Computed values

HSE06+D3(BJ) predicts that VNbO5 (No. 129) (+1.5% axial strain along [100] at fixed cross-section) has a calculated smallest direct gap of 2.746 eV.

PBEsol+DMFT gives RuAl2 (No. 139) (uniaxially strained by -0.5% along [001]) a largest lasting moment of a d shell in the paramagnet of 0.054 μB, a largest instantaneous moment of a d shell of 1.382 μB and a mass enhancement of the quasiparticles of 1.096.